Crystal	Space group	System	Theory	Result
YAl3N4	Cm	interstitial hydrogen, an ordered alloy	HSE06 hybrid DFT	d_min(H–N), q = +1 1.02 Å; d_min(H–Al), q = -1 1.77 Å
alpha-Si3N4	P31c	interstitial H	r2SCAN meta-GGA	d_min(H–N), q = +1 1.04 Å
sinoite (disilicon dinitride oxide)	-	interstitial hydrogen	r2SCAN meta-GGA	d_min(H–N), q = +1 1.05 Å; d_min(H–Si), q = -1 1.53 Å
Al7BN8	Cm	interstitial hydrogen, an ordered alloy	DD-RSH-CAM	d_min(H–N), q = +1 1.01 Å; d_min(H–Al), q = -1 1.87 Å